DFT-PBEsol run on β′-AgCd finished: density of states within about 0.2 eV of the Fermi level = 0.246 states/eV per atom, mean Fermi velocity = 15.62 10⁵ m/s, Drude plasma energy (mean over directions) = 9.246 eV, resistivity times mean free path, ρλ (mean over directions) = 8.855 10⁻¹⁶ Ω m²